compound; symmetry; functional; remark; result
orthorhombic NiPdSi2; Pmc21; r²SCAN; -; "imaginary part of the dielectric constant due to interband transitions at 0.5 eV 49; imaginary part of the dielectric constant due to interband transitions at 0.75 eV 26; imaginary part of the dielectric constant due to interband transitions at 1 eV 18; imaginary part of the dielectric constant due to interband transitions at 1.25 eV 13; imaginary part of the dielectric constant due to interband transitions at 1.5 eV 15; imaginary part of the dielectric constant due to interband transitions at 2 eV 19"
tetragonal Ag3Al4Ca2Ga; P-4m2; r²SCAN; -; DOS at the Fermi level 0.42 per eV per atom
orthorhombic PdSb2Sr; Cmcm; r²SCAN+rVV10; -; volume per atom 26.6 Å³/atom
monoclinic Ca5Mn4O9; Cm; r²SCAN+U; -; "elastic constant C11 228 GPa; elastic constant C12 88.3 GPa; elastic constant C13 74.8 GPa; elastic constant C22 226 GPa; elastic constant C23 82.5 GPa; elastic constant C33 238 GPa"
monoclinic Cl6Ge2Mn; C2/m; r²SCAN+U+rVV10 shifted to the HSE06 gap; -; "long-wavelength refractive index 2.10; ε∞ 4.42; real refractive index (589 nm) 2.18; long-wavelength birefringence 0.119; refractive-index anisotropy at 589 nm 0.134; Abbe number 21"
C6H8AgIN2; P-1; r²SCAN+rVV10 shifted to the HSE06 gap; -; "n(589 nm) at 46° from the a axis 1.81; n at 589 nm along the indicatrix axis 47° from the crystallographic c axis 1.97; n(589 nm) at 45° from the a axis 2.00"
monoclinic As4BaCa5; C2/m; r²SCAN+rVV10; -; "electron effective mass mn* (density of states) 1.4 m₀; effective density of states in the conduction band at 300 K 4.1e+19 cm^-3; energy separation to the next conduction band 0.11 eV; effective mass of holes 0.88 m₀; hole density-of-states effective mass 1.2 m₀; effective valence band density of states (300 K) 3.2e+19 cm^-3"
orthorhombic N3NpRa2; Cmme; r²SCAN; -; "b-axis hole effective mass 1.2 m₀; a-axis hole mass mh,a 1.4 m₀; c-axis hole effective mass 35 m₀"
rhombohedral GdSSeTl; R3m; r²SCAN+rVV10; -; "electron effective mass mn* (density of states) 3.1 m₀; effective density of states in the conduction band at 300 K 1.4e+20 cm^-3; energy separation to the next conduction band of the same spin 0.08 eV; effective mass of holes 0.36 m₀; hole density-of-states effective mass 0.40 m₀; effective valence band density of states (300 K) 6.3e+18 cm^-3"
YMg2Ir; Pnma; r²SCAN; -; resistivity–mean free path product along the worst axis 28.5 ×10⁻¹⁶ Ω m²
Ta2Pd6Pt; C2/m; r²SCAN; -; "average Bader charge of Ta 1.58 e; average Bader charge of Pd -0.39 e; average Bader charge of Pt -0.82 e"
tetragonal GaPtZr4; I422; r²SCAN; -; incompressibility 128 GPa
tetragonal GdInRh2; P4/mmm; r²SCAN; -; "imaginary part of the dielectric constant due to interband transitions at 3 eV 10; imaginary part of the dielectric constant due to interband transitions at 5 eV 9.0"
MgCuZn3; Cmcm; r²SCAN; -; "Vzz(Mg) 1.20 ×10²¹ V/m²; EFG asymmetry parameter η at the Mg site 0.72; Mg NQCC (absolute value) 5.75 MHz; highest Mg NQR frequency 1.59 MHz; Vzz(Cu) -3.13 ×10²¹ V/m²; EFG asymmetry parameter η at the Cu site 0.89"
cubic O6TeThTl2; Fm-3m; r²SCAN; -; me* 0.47 m₀
CuInZrSe3; Cmcm; r²SCAN; -; volume per atom 23.4 Å³/atom
Pr2ZrSe5; Pnma; HSE; 4f levels left out; theoretical energy gap 1.38 eV
LaPd3Si; P4mm; r²SCAN; -; "ε1 at 633 nm -5.4; dielectric loss factor ε″ at 633 nm wavelength 15"
BaRhPd2Ga4; R-3m; r²SCAN; -; "nearest-neighbour Pd–Ga distance 2.60 Å; nearest-neighbour Rh–Ga distance 2.61 Å; nearest-neighbour Ba–Ga distance 3.37 Å"
CoFeS2; Aem2; r²SCAN; -; Weiss temperature θW -1010 K
Sr2MgTe3; Pnma; r²SCAN+rVV10; -; "Vzz(Mg) -0.122 ×10²¹ V/m²; EFG asymmetry parameter η at the Mg site 0.19; Mg NQCC (absolute value) 0.589 MHz; highest Mg NQR frequency 0.175 MHz"
monoclinic BrH2O6RbSe2Zn; P2/c; r²SCAN; -; "shear modulus 14.0 GPa; tensile modulus 35.7 GPa; Poisson's ratio 0.28; calculated density 3.81 g/cm^3; inverse volume compressibility 23.8 GPa; A^U 1.4"
tetragonal AsPd5Zn; P4/mmm; r²SCAN; -; "unscreened Drude ħω_p 4.92 eV; smallest eigenvalue of the unscreened plasma frequency tensor 4.65 eV; plasmonic figure of merit −ε′/ε″ at 633 nm 0.21; αs (opaque sample) 38 %; VLT (10 nm film) 20 %; hyperbolic window width 0.00 eV"
CrVO4-type O4PTi; -; r²SCAN+U shifted to the HSE06 gap; -; "na(589 nm) 1.78; refractive index for 589 nm light polarised parallel to the b-axis 1.91; refractive index nc at 589 nm 1.85"